Simulation summary

SevenNet-l3i5+D3(BJ) (machine-learned potential) predicts that Mg2Ga2Te2Se3 in P-3m1 has an elastic constant C44 of 7.75 GPa and a Poisson's ratio (Hill average) of 0.357.

SevenNet-0 (machine-learned potential) gives Mg2GePbP4 in I-4 an elastic constant C44 of 19.47 GPa, a Poisson's ratio (Hill average) of 0.356, a longitudinal speed of sound in a polycrystal of 4.363 km/s, a transverse speed of sound in a polycrystal of 2.060 km/s and an elastic Debye temperature of 235.5 K.

DFT-HSE06 gives Sc2RuCu in Fm-3m an elastic constant C44 of 55.26 GPa, a Poisson's ratio (Hill average) of 0.319, a longitudinal speed of sound in a polycrystal of 5.464 km/s, a transverse speed of sound in a polycrystal of 2.816 km/s and an elastic Debye temperature of 367.8 K.

DFT-PBEsol gives TaMo3 in Fm-3m an elastic constant C44 of 96.35 GPa, a Poisson's ratio (Hill average) of 0.310, a longitudinal speed of sound in a polycrystal of 5.841 km/s, a transverse speed of sound in a polycrystal of 3.067 km/s and an elastic Debye temperature of 406.7 K.